compound	symmetry	system	method	result	observed
NiAs-type PtPb	-	-	PBE	lattice constant a 4.387 Å; lattice constant c 5.548 Å; density 14.45 g/cm³; mean distance to the nearest neighbour 2.831 Å; shortest distance between two atoms 2.774 Å	a = 4.26 Å (NiAs type)
HfTiGe2Si2	F222	(110)-oriented surface, film thickness 8.7 Å	LDA	work function 4.26 eV	-